Computed values

crystal  symmetry  system  theory  work function [eV]
HfPdGe  P21/m  (100) surface, ending in Hf over Pd  r2SCAN  3.5
Ga2InSc  P4/mmm, tetragonal  (111) face, Ga2InSc termination above Ga2InSc  r2SCAN  4.2
Ta9Ni2S6  P-62m, hexagonal  (11-20) face, half a plane of S termination above Ta (out of Ta2S), S, half a plane of S and 2 Ta  r2SCAN  4.3
Hf5S8  C2/m, monoclinic  (20-1) face, Hf termination above 4 S  r2SCAN  2.8
W4ZrO12  I4/mmm, tetragonal  (100) face, 2 O termination above W4O4  r2SCAN  3.6
Sr11In7  Fm-3m  (100) surface, ending in 4 Sr over 4 Sr and 4 In  r2SCAN  2.5
TlCa3  Fm-3m, cubic  (110) face, TlCa3 termination above TlCa3  r2SCAN  3.0
PbAgHo  P63mc, hexagonal  (0001) face, Ho termination above Pb  r2SCAN  3.1